Calculated properties

Calculations on the Ga vacancy at the threading edge (a-type) dislocation in GaN (P63mc) (Burgers vector 1/3⟨11-20⟩, line along [0001], glide plane (1-100), core structure: 5/7 ring, one defect per 10.4 Å of line) with r²SCAN yield a distance of its best site from the core's centre (charge +1) of 1.2 Å.